transition-state theory on HSE06-D3(BJ) on r²SCAN+rVV10 geometries gives one Br atom on free-standing pristine graphene (remark: not checked against measurements; bonds of the sheet break open; the atom probably desorbs more easily than it passes; rough, by a factor of ten or more; no tunnelling) a decadic logarithm of the rate coefficient in s⁻¹ for surmounting the through-sheet barrier from the landing site at 25 °C of -249.4 and a decadic logarithm of the rate coefficient in s⁻¹ for surmounting the through-sheet barrier from the landing site at 400 °C of -104.2.
RPBE predicts that N at the coincidence interface of Cu(111) with Ti(0001) (one solute atom per 0.66 nm², matched at 4:3 surface cells, rotated by 30°, Ti strained by -0.6% and -0.6%) (remark: not checked against measurements; an idealized interface, with no sites tried inside the Ti; a lower, rearranged form isn't counted) has a minimum segregation energy over all sites, relative to an interstitial site in bulk Cu (negative if bound) of -3.96 eV.
r²SCAN-D4/SMD//B3LYP-D4 predicts that H3O⁺-mediated Ge–Si bond hydrolysis in GeH(SiH3)(OH)–SiH3 (SiGe cluster model) in aqueous solution (3 additional explicit water molecules, 1 M etchant, direct pathway without adduct formation) (remark: this method missed its lab check; a structure keeps a stray imaginary mode; probably too high, as the hydronium must stay beside the bond; ωB97M-V's barriers for Ge and SiGe are far above those from measured etch rates) has a free energy of activation ΔG_act (25 °C, max. rise from reactants or any prior minimum) of 177.8 kJ/mol and a base-10 logarithm of the per-bond Eyring rate in s⁻¹ at 25 °C and an etchant concentration of 1 mol L⁻¹ of -18.4.
LAK on r²SCAN geometries gives an O atom (bonded to 1 In, 1 Ga and 1 Zn; 2.93 Å from the defect) at interstitial H (charge -1; as a hydroxyl; nearest metals Ga at 2.5 Å, Zn at 2.6 Å, Zn at 2.6 Å, Zn at 2.9 Å and Ga at 2.9 Å) in amorphous 1:1:4 indium-gallium-zinc oxide (remark: such values missed their lab check; a learned potential made the glass; it may ionize in a larger cell; metals trap two of the electrons, and in HSE06 such forms are almost never as stable as charge +1) a C_Q(¹⁷O) of 5.06 MHz.
r²SCAN ΔSCF on r²SCAN+rVV10 geometries gives an O atom (bonded to Ru) of intact adsorbed RuO4 on bare Pd(111) (coverage 0.95 per nm²) (remark: not checked against measurements; a charge-transfer final state, so the main line may lie higher) a ΔBE(O 1s) vs. O bonded to Ru in RuO4(g) (adsorbate-free surface work function Φ added) of -5.13 eV and an electronic relaxation part of the work-function-corrected oxygen 1s XPS shift vs. O attached to Ru in RuO4 vapour (Φ of the adsorbate-free surface added) of -3.67 eV.
r²SCAN gives an In atom (bonded to 6 O; 2.48 Å from the defect) at interstitial H (charge +1; as a hydroxyl; nearest metals In at 2.5 Å, Zn at 2.6 Å, In at 2.6 Å, Zn at 2.7 Å and Zn at 2.8 Å) in amorphous 2:1:3 indium-gallium-zinc oxide (remark: not checked against measurements; a learned potential made the glass; without the cell's charged background, about 0.2 eV higher per unit of positive charge; with the core hole its sign may differ) an initial-state contribution to the In 1s binding energy shift from the average over In atoms in the defect-free film of -0.05 eV and an In 1s binding energy shift without final-state effects, relative to the same atom in the absence of the defect of 0.13 eV.
BEEF-vdW on rescaled rev-vdW-DF2 geometries gives sulfur interstitial in the subsurface region of Mo3Si(110) (Si-terminated) (1.5 S atoms/nm², lowest-energy site 2.15–4.3 Å below the surface) (remark: the same calculation in rev-vdW-DF2 missed its lab check on pure metals; metastable, as a structure with a displaced host atom lies over 1 eV lower) a sulfur absorption energy from H2S gas with release of H2 gas (positive = endothermic) of 4.45 eV and an energy relative to the S adatom of 6.14 eV.
ωB97M-V/SMD//B3LYP-D4 gives the aqueous cleavage of the Al-O bond of AlF2(H2O)-OAl(OH)2(H2O) (a cluster model of Al2O3) by HF (3 further explicit waters, etchant at 1 mol/L, a path on which the metal first binds the new group) (remark: this method missed its lab check; the metal has fewer neighbors than in many solids, so may react far more easily than its film; the metal may hold too few waters; ωB97M-V's barriers on metals are below measured ones; forms with a further bridge, which can be much lower, were left out) a ΔE‡_elec(gas) contribution to ΔG‡ (25 °C) of 55.4 kJ/mol, a continuum solvation contribution to the Gibbs energy of activation at 25 °C of -6.9 kJ/mol, a ΔZPE‡ at 25 °C of -5.8 kJ/mol, a thermal enthalpy contribution to the Gibbs free energy of activation at 25 °C of 1.4 kJ/mol and an activation entropy term −TΔS‡ at 25 °C of -5.7 kJ/mol.
PBEsol gives the band of the O-H stretch of OH bonded to Si (one mode per cell) at the reacting site after the step O-H* + O-HfI3* → (O)2HfI2* + HI (earlier: HfI4 binds at O-H and loses I as HI) on a-SiO2 terminated by OH at an areal density of 4.1 nm⁻² (1.5 nm² surface cell) (remark: not checked against measurements; one small patch, and a learned potential made the glass; the product may have lower forms; rough, from few k-points) an in-plane IR intensity per cell (x + y) of 520 km/mol.
r²SCAN+rVV10 predicts that the reaction As-Se + H2 → As-H + H-Se of one molecule with one As-Se bond in amorphous As2Se3 (at one 2.42 Å bond picked as typical, with the attacked As bonded to 3 Se, and the leaving Se to 2 As at an angle of 91° to the bond, in the product) (remark: a learned potential made the glass; the attacked bond doesn't fully break) has a net charge on the attacked As by Bader partitioning of 0.66 e, a q_Bader(leaving Se) of -0.02 e, a q_Bader(attacking H of the molecule) of -0.25 e and a q_Bader(transferred H) of 0.02 e.
r²SCAN+rVV10 gives the reaction P-O + CH3OH → P-OCH3 + H-O of one molecule with one P-O bond in borophosphosilicate glass with a 3:2:14 molar ratio of boron to phosphorus to silicon (model composition Si28B6P4O75) (at one 1.57 Å bond picked for a low product, with the attacked P bonded to 4 O, and the leaving O to 1 P and 1 Si at an angle of 151° to the bond, in the product) (remark: the glass is a bond-switching model) an internuclear distance r between the attacked phosphorus and the leaving oxygen of 3.18 Å, a P···O separation of the attacked centre and the guest molecule's O of 1.56 Å, a r(O_mol···H_transferred) of 3.91 Å and an O(leaving)–H(transferred) distance of 0.99 Å.
DLPNO-CCSD(T)/CBS//B3LYP-D4 plus ωB97M-V/SMD solvation with no outer waters gives the formation of [Pt(C2H4NO2)(OH)3(H2O)] from [Pt(OH)4(H2O)2] and C2H5NO2 in aqueous solution with release of 2 H2O (ligand, in any protonation state: glycinate) (remark: not checked against measurements, and ωB97M-V/SMD's mean absolute error on binding constants is 9.3 log units) a logarithmic equilibrium constant log K at 25 °C of 18.4.